First-principles data

Calculations on InGaAl2O6 (R3) (+1% biaxial strain in the (0001) plane) with PBE0@PBE yield a calculated energy gap of 5.06 eV. With HSE06@PBE, we obtain for AuInO$_6$Zr$_2$ (Pmm2, no. 25) a calculated energy gap of 2.01 eV.